{"compound": "Ta₅W₃ (102) surface", "space_group": "P4/mmm, No. 123", "method": "DFT-r2SCAN", "E_vac − EF [eV]": 4.11}
{"compound": "chalcopyrite AgAlS₂", "system": "neutral missing Ag atom (VAg), in the silver-rich limit", "method": "r2SCAN+rVV10", "formation energy E_f [eV]": 1.30}
{"compound": "SrAl5", "space_group": "P6/mmm", "system": "(11-22) surface", "method": "r2SCAN+rVV10", "E_vac − EF [eV]": 3.87}
{"compound": "Sr₇Cu₁₆GaO₂₄", "space_group": "P1, No. 1", "method": "r2SCAN+U", "crystallographic density Dx [g/cm3]": 5.52, "formation energy with respect to competing phases [meV/atom]": 82}
{"compound": "FeZrCl₆", "space_group": "P3̄1c, No. 163", "method": "r2SCAN+rVV10", "exfoliation energy [meV Å⁻²]": 12.2}
{"compound": "Cu₂AlSe₃", "space_group": "Cc, No. 9", "method": "r2SCAN+rVV10", "magnetic moment [μB/atom]": 0.00}
{"compound": "Ni₂B", "space_group": "I4/mcm, No. 140", "method": "DFT-r2SCAN", "E_surf for the lowest-energy termination of the most easily formed face [J m-2]": 2.41, "work function of the most stable termination of the lowest-energy surface [eV]": 5.23}
{"compound": "ordered Mg₀.₇₅Zn₀.₂₅S (110) surface", "space_group": "P4̄3m, No. 215", "method": "DFT-r2SCAN", "remark": "from the mean of two faces 0.3 eV apart", "semilocal ionisation potential IP = E_vac − EV [eV]": 6.71, "semi-local DFT electron affinity (EA) [eV]": 3.13}
{"compound": "Mg7HgCd8Te8Se8", "space_group": "P1", "method": "HSEsol", "calculated bandgap energy [eV]": 1.51}
{"compound": "Pb2O(CO3)", "space_group": "P212121", "system": "(011) surface", "method": "r2SCAN+rVV10", "semi-local DFT electron affinity (EA) [eV]": 2.25, "semilocal ionisation potential IP = E_vac − EV [eV]": 6.04}
{"compound": "Ba₃SnN", "space_group": "P4/mmm, No. 123", "system": "without spin polarization", "method": "DFT-r2SCAN", "E_f [eV/atom]": -0.67}
{"compound": "La₂MgNi₂", "space_group": "P4/mbm, No. 127", "method": "DFT-r2SCAN", "formation energy of the most stable exchange antisite pair [eV]": 1.17}
{"compound": "Dy₃TeSe₂", "space_group": "P3̄m1, No. 164", "method": "r2SCAN+rVV10", "V/N [A^3/atom]": 24.9}
{"compound": "Li₃FeCr₂O₆", "space_group": "C2/m, No. 12", "method": "r2SCAN+U", "V/N [A^3/atom]": 8.9}
{"compound": "AgMg₂InTe₄", "space_group": "I4̄2m, No. 121", "method": "DFT-r2SCAN", "high-frequency dielectric constant ε∞ (r2SCAN)": 6.67}
{"compound": "Ti₃C₂As", "space_group": "P6₃/mmc, No. 194", "method": "DFT-PBEsol", "E_f [eV/atom]": -0.97}